RPBE predicts that BaAg5 (space group P6/mmm) (remark: not checked against measurements) has an areal ballistic conductance for transport normal to the (0001) plane of 0.677 ×10¹⁵ S/m², an areal ballistic conductance for transport normal to the (10-10) plane of 0.380 ×10¹⁵ S/m², an areal ballistic conductance for transport normal to the (11-20) plane of 0.400 ×10¹⁵ S/m², an areal ballistic conductance for transport normal to the (10-11) plane of 0.581 ×10¹⁵ S/m² and a ⟨G/A⟩ in the ballistic limit, averaged over all plane normals of 0.503 ×10¹⁵ S/m².
RPBE predicts that 4H-Ag (space group P6_3/mmc) (remark: not checked against measurements) has an areal ballistic conductance for transport normal to the (0001) plane of 0.809 ×10¹⁵ S/m², an areal ballistic conductance for transport normal to the (10-10) plane of 0.823 ×10¹⁵ S/m², an areal ballistic conductance for transport normal to the (11-20) plane of 0.870 ×10¹⁵ S/m², an areal ballistic conductance for transport normal to the (10-11) plane of 0.825 ×10¹⁵ S/m² and a ⟨G/A⟩ in the ballistic limit, averaged over all plane normals of 0.834 ×10¹⁵ S/m².
r²SCAN predicts that 1T-TiSe2 (space group P-3m1) (r2SCAN structure) (remark: without dispersion, so weakly bound layers or chains may lie too far apart; it has a gap, or nearly one, in some functional, so may be no metal; the lattice has imaginary phonons at 295 K in one or more functionals) has an areal ballistic conductance for transport normal to the (0001) plane of 0.0292 ×10¹⁵ S/m², an areal ballistic conductance for transport normal to the (10-10) plane of 0.102 ×10¹⁵ S/m², an areal ballistic conductance for transport normal to the (11-20) plane of 0.102 ×10¹⁵ S/m² and an areal ballistic conductance for transport normal to the (10-11) plane of 0.0936 ×10¹⁵ S/m².
RPBE predicts that D022 TaPd3 (space group I4/mmm) (remark: not checked against measurements) has an areal ballistic conductance for transport normal to the (001) plane of 0.431 ×10¹⁵ S/m², an areal ballistic conductance for transport normal to the (100) plane of 0.496 ×10¹⁵ S/m², an areal ballistic conductance for transport normal to the (110) plane of 0.536 ×10¹⁵ S/m², an areal ballistic conductance for transport normal to the (101) plane of 0.481 ×10¹⁵ S/m², an areal ballistic conductance for transport normal to the (111) plane of 0.524 ×10¹⁵ S/m² and a ⟨G/A⟩ in the ballistic limit, averaged over all plane normals of 0.489 ×10¹⁵ S/m².
r2SCAN with spin–orbit coupling predicts that YNi4Si (space group Cmmm) (crystal structure from r2SCAN, cell edges c, a, b in order of increasing length) has an areal ballistic conductance for transport normal to the (111) plane of 0.658 ×10¹⁵ S/m².
LAK gives Al5W (space group P6322) (r2SCAN structure) an areal ballistic conductance for transport normal to the (0001) plane of 0.284 ×10¹⁵ S/m², an areal ballistic conductance for transport normal to the (10-10) plane of 0.324 ×10¹⁵ S/m², an areal ballistic conductance for transport normal to the (11-20) plane of 0.331 ×10¹⁵ S/m² and an areal ballistic conductance for transport normal to the (10-11) plane of 0.311 ×10¹⁵ S/m².
HSE predicts that ScPdSn (space group P-62c) (DFT-r2SCAN optimised crystal structure) has an areal ballistic conductance for transport normal to the (0001) plane of 0.221 ×10¹⁵ S/m², an areal ballistic conductance for transport normal to the (10-10) plane of 0.105 ×10¹⁵ S/m², an areal ballistic conductance for transport normal to the (11-20) plane of 0.105 ×10¹⁵ S/m² and an areal ballistic conductance for transport normal to the (10-11) plane of 0.172 ×10¹⁵ S/m².
r2SCAN with spin–orbit coupling predicts that Li2CdPb (space group Fm-3m) (DFT-r2SCAN optimised crystal structure) has an areal ballistic conductance for transport normal to the (001) plane of 0.485 ×10¹⁵ S/m², an areal ballistic conductance for transport normal to the (110) plane of 0.543 ×10¹⁵ S/m² and an areal ballistic conductance for transport normal to the (111) plane of 0.558 ×10¹⁵ S/m².
r²SCAN gives Ca2Rh5B4 (space group Fmmm) (r2SCAN-relaxed structure, a < b < c) an areal ballistic conductance for transport normal to the (111) plane of 0.418 ×10¹⁵ S/m².
LAK gives MoAl5 (space group P6_322) (DFT-r2SCAN optimised crystal structure) an areal ballistic conductance for transport normal to the (0001) plane of 0.280 ×10¹⁵ S/m², an areal ballistic conductance for transport normal to the (10-10) plane of 0.310 ×10¹⁵ S/m², an areal ballistic conductance for transport normal to the (11-20) plane of 0.315 ×10¹⁵ S/m² and an areal ballistic conductance for transport normal to the (10-11) plane of 0.298 ×10¹⁵ S/m².
GGA-PBEsol gives SrAg2Ge2 (space group I4/mmm) (remark: not checked against measurements) an areal ballistic conductance for transport normal to the (001) plane of 0.607 ×10¹⁵ S/m², an areal ballistic conductance for transport normal to the (100) plane of 0.445 ×10¹⁵ S/m², an areal ballistic conductance for transport normal to the (110) plane of 0.449 ×10¹⁵ S/m², an areal ballistic conductance for transport normal to the (101) plane of 0.479 ×10¹⁵ S/m², an areal ballistic conductance for transport normal to the (111) plane of 0.463 ×10¹⁵ S/m² and a ⟨G/A⟩ in the ballistic limit, averaged over all plane normals of 0.508 ×10¹⁵ S/m².
r²SCAN predicts that MAX-phase Ti2GaN (DFT-r2SCAN optimised crystal structure) has an areal ballistic conductance for transport normal to the (0001) plane of 0.471 ×10¹⁵ S/m², an areal ballistic conductance for transport normal to the (10-10) plane of 0.453 ×10¹⁵ S/m², an areal ballistic conductance for transport normal to the (11-20) plane of 0.448 ×10¹⁵ S/m² and an areal ballistic conductance for transport normal to the (10-11) plane of 0.469 ×10¹⁵ S/m².
r2SCAN with spin–orbit coupling predicts that V2Al5Ge5 (space group Cmcm) (r2SCAN-relaxed structure, a < c < b) has an areal ballistic conductance for transport normal to the (001) plane of 0.284 ×10¹⁵ S/m², an areal ballistic conductance for transport normal to the (100) plane of 0.196 ×10¹⁵ S/m², an areal ballistic conductance for transport normal to the (010) plane of 0.248 ×10¹⁵ S/m², an areal ballistic conductance for transport normal to the (110) plane of 0.212 ×10¹⁵ S/m², an areal ballistic conductance for transport normal to the (101) plane of 0.222 ×10¹⁵ S/m² and an areal ballistic conductance for transport normal to the (011) plane of 0.274 ×10¹⁵ S/m².
GGA-PBEsol predicts that TiCu3 (space group Pmmn) (r2SCAN-relaxed structure, a < c < b) has an areal ballistic conductance for transport normal to the (111) plane of 0.618 ×10¹⁵ S/m².
HSE predicts that LiCa2Si3 (space group Pnnm) (crystal structure from r2SCAN, cell edges c, a, b in order of increasing length) has an areal ballistic conductance for transport normal to the (111) plane of 0.264 ×10¹⁵ S/m².
LAK gives LuHCl (space group R-3m) (DFT-r2SCAN optimised crystal structure) (remark: without dispersion, so weakly bound layers or chains may lie too far apart) an areal ballistic conductance for transport normal to the (0001) plane of 0.0194 ×10¹⁵ S/m², an areal ballistic conductance for transport normal to the (10-10) plane of 0.106 ×10¹⁵ S/m², an areal ballistic conductance for transport normal to the (11-20) plane of 0.106 ×10¹⁵ S/m² and an areal ballistic conductance for transport normal to the (10-11) plane of 0.105 ×10¹⁵ S/m².
LAK predicts that Hf5ZnSb3 (space group P63/mcm) (r2SCAN structure) has an areal ballistic conductance for transport normal to the (0001) plane of 0.284 ×10¹⁵ S/m², an areal ballistic conductance for transport normal to the (10-10) plane of 0.269 ×10¹⁵ S/m², an areal ballistic conductance for transport normal to the (11-20) plane of 0.271 ×10¹⁵ S/m² and an areal ballistic conductance for transport normal to the (10-11) plane of 0.293 ×10¹⁵ S/m².
r2SCAN with spin–orbit coupling gives HfRhSn (space group P-62c) (DFT-r2SCAN optimised crystal structure) an areal ballistic conductance for transport normal to the (0001) plane of 0.332 ×10¹⁵ S/m², an areal ballistic conductance for transport normal to the (10-10) plane of 0.115 ×10¹⁵ S/m², an areal ballistic conductance for transport normal to the (11-20) plane of 0.118 ×10¹⁵ S/m² and an areal ballistic conductance for transport normal to the (10-11) plane of 0.235 ×10¹⁵ S/m².
LAK gives Zr2NiAs2 (space group P6_3/mmc) (DFT-r2SCAN optimised crystal structure) an areal ballistic conductance for transport normal to the (0001) plane of 0.163 ×10¹⁵ S/m², an areal ballistic conductance for transport normal to the (10-10) plane of 0.164 ×10¹⁵ S/m², an areal ballistic conductance for transport normal to the (11-20) plane of 0.161 ×10¹⁵ S/m² and an areal ballistic conductance for transport normal to the (10-11) plane of 0.165 ×10¹⁵ S/m².
r²SCAN gives LaSn2 (space group Cmmm) (r2SCAN-relaxed structure, a < c < b) an areal ballistic conductance for transport normal to the (001) plane of 0.387 ×10¹⁵ S/m², an areal ballistic conductance for transport normal to the (100) plane of 0.457 ×10¹⁵ S/m², an areal ballistic conductance for transport normal to the (010) plane of 0.294 ×10¹⁵ S/m², an areal ballistic conductance for transport normal to the (110) plane of 0.448 ×10¹⁵ S/m², an areal ballistic conductance for transport normal to the (101) plane of 0.414 ×10¹⁵ S/m² and an areal ballistic conductance for transport normal to the (011) plane of 0.384 ×10¹⁵ S/m².
GGA-PBEsol predicts that ScPtP (space group Pnma) (r2SCAN-optimized geometry with lattice parameters b < a < c) has an areal ballistic conductance for transport normal to the (111) plane of 0.0536 ×10¹⁵ S/m².
HSE predicts that 1T-Ta2CS2 (space group P-3m1) (r2SCAN structure) (remark: without dispersion, so weakly bound layers or chains may lie too far apart) has an areal ballistic conductance for transport normal to the (0001) plane of 0.0601 ×10¹⁵ S/m², an areal ballistic conductance for transport normal to the (10-10) plane of 0.470 ×10¹⁵ S/m², an areal ballistic conductance for transport normal to the (11-20) plane of 0.475 ×10¹⁵ S/m² and an areal ballistic conductance for transport normal to the (10-11) plane of 0.449 ×10¹⁵ S/m².
TASK gives YMgCu4 (space group F-43m) (remark: not checked against measurements) an areal ballistic conductance for transport normal to the (001) plane of 0.508 ×10¹⁵ S/m², an areal ballistic conductance for transport normal to the (110) plane of 0.567 ×10¹⁵ S/m², an areal ballistic conductance for transport normal to the (111) plane of 0.570 ×10¹⁵ S/m² and a ⟨G/A⟩ in the ballistic limit, averaged over all plane normals of 0.551 ×10¹⁵ S/m².
HSE gives Nb5Ga13 (space group Cmmm) (crystal structure from r2SCAN, cell edges c, a, b in order of increasing length) an areal ballistic conductance for transport normal to the (001) plane of 0.327 ×10¹⁵ S/m², an areal ballistic conductance for transport normal to the (100) plane of 0.266 ×10¹⁵ S/m², an areal ballistic conductance for transport normal to the (010) plane of 0.167 ×10¹⁵ S/m², an areal ballistic conductance for transport normal to the (110) plane of 0.266 ×10¹⁵ S/m², an areal ballistic conductance for transport normal to the (101) plane of 0.290 ×10¹⁵ S/m² and an areal ballistic conductance for transport normal to the (011) plane of 0.326 ×10¹⁵ S/m².
r2SCAN with spin–orbit coupling gives rock-salt HfN (DFT-r2SCAN optimised crystal structure) an areal ballistic conductance for transport normal to the (001) plane of 1.03 ×10¹⁵ S/m², an areal ballistic conductance for transport normal to the (110) plane of 1.12 ×10¹⁵ S/m² and an areal ballistic conductance for transport normal to the (111) plane of 1.16 ×10¹⁵ S/m².
r2SCAN with spin–orbit coupling gives LaPtSn (space group P-62m) (DFT-r2SCAN optimised crystal structure) an areal ballistic conductance for transport normal to the (0001) plane of 0.222 ×10¹⁵ S/m², an areal ballistic conductance for transport normal to the (10-10) plane of 0.104 ×10¹⁵ S/m², an areal ballistic conductance for transport normal to the (11-20) plane of 0.106 ×10¹⁵ S/m² and an areal ballistic conductance for transport normal to the (10-11) plane of 0.203 ×10¹⁵ S/m².
r²SCAN predicts that La3Ni3Zn (space group Cmcm) (r2SCAN-relaxed structure, a < b < c) has an areal ballistic conductance for transport normal to the (111) plane of 0.421 ×10¹⁵ S/m².
r2SCAN with spin–orbit coupling predicts that Ir2Si (space group Pnma) (r2SCAN-optimized geometry with lattice parameters b < a < c) has an areal ballistic conductance for transport normal to the (001) plane of 0.279 ×10¹⁵ S/m², an areal ballistic conductance for transport normal to the (100) plane of 0.404 ×10¹⁵ S/m², an areal ballistic conductance for transport normal to the (010) plane of 0.433 ×10¹⁵ S/m², an areal ballistic conductance for transport normal to the (110) plane of 0.430 ×10¹⁵ S/m², an areal ballistic conductance for transport normal to the (101) plane of 0.366 ×10¹⁵ S/m² and an areal ballistic conductance for transport normal to the (011) plane of 0.416 ×10¹⁵ S/m².
r²SCAN predicts that Heusler LuNi2Sn (space group Fm-3m) (DFT-r2SCAN optimised crystal structure) has an areal ballistic conductance for transport normal to the (001) plane of 0.532 ×10¹⁵ S/m², an areal ballistic conductance for transport normal to the (110) plane of 0.585 ×10¹⁵ S/m² and an areal ballistic conductance for transport normal to the (111) plane of 0.609 ×10¹⁵ S/m².
r2SCAN with spin–orbit coupling predicts that Pd2B (space group Pnnm) (remark: not checked against measurements) has an areal ballistic conductance for transport normal to the (111) plane of 0.555 ×10¹⁵ S/m² and a ⟨G/A⟩ in the ballistic limit, averaged over all plane normals of 0.624 ×10¹⁵ S/m².
HSE gives hcp Cs (DFT-r2SCAN optimised crystal structure) an areal ballistic conductance for transport normal to the (0001) plane of 0.237 ×10¹⁵ S/m², an areal ballistic conductance for transport normal to the (10-10) plane of 0.231 ×10¹⁵ S/m², an areal ballistic conductance for transport normal to the (11-20) plane of 0.238 ×10¹⁵ S/m² and an areal ballistic conductance for transport normal to the (10-11) plane of 0.230 ×10¹⁵ S/m².
HSE gives 1T-NiTe2 (space group P-3m1) (DFT-r2SCAN optimised crystal structure) (remark: without dispersion, so weakly bound layers or chains may lie too far apart) an areal ballistic conductance for transport normal to the (0001) plane of 0.471 ×10¹⁵ S/m², an areal ballistic conductance for transport normal to the (10-10) plane of 0.463 ×10¹⁵ S/m², an areal ballistic conductance for transport normal to the (11-20) plane of 0.475 ×10¹⁵ S/m² and an areal ballistic conductance for transport normal to the (10-11) plane of 0.458 ×10¹⁵ S/m².